formula, theory, interface energy [J/m²]
CdTe(110) contacted by RhSi, DFT (r2SCAN), 1.36
diamond(100) contacted by YGa₂, DFT (r2SCAN), 4.25
Zr3Au on AlAs(001), DFT (r2SCAN), 0.11
Ga on AlN(0001), DFT (r2SCAN), 1.63
"Si(100) contacted by Y₃Si₅, with Te segregation", DFT (r2SCAN), 0.84
AlSb(110) contacted by NiSi₂, DFT (r2SCAN), 0.83
Ru2P on GaSb(110), DFT (r2SCAN), 0.78
NiB on BP(001), DFT (r2SCAN), 1.23
Si(100) contacted by ZrB₂, DFT (r2SCAN), 2.03
SiGe(100) contacted by VRh₃, DFT (r2SCAN), -0.70
SiGe(100) contacted by Zr₃In, DFT (r2SCAN), -0.19
ZnO(0001) contacted by Zr₃Cu₄Si₂, DFT (r2SCAN), -2.97